Computed values

hybrid DFT (HSE06) run on dangling orbital on indium coordinated by two P and one O in the vicinity of the interface that HfO₂ forms with the In-terminated (001) surface of InP, 0.9 Å into the InP from interface 2, the lower cation-terminated (001) face of InP against HfO2, total charge +1, reaction: In-H + H in a bond of the channel → bare In + H2 (remark: one path at one site in one model; the bonds that change differ from those named; the products have a lower arrangement; not checked against measurements) finished: relative energy of the final state (zero = isolated neutral dangling bond + H₂ gas + hole at E_V of InP) = -1.47 eV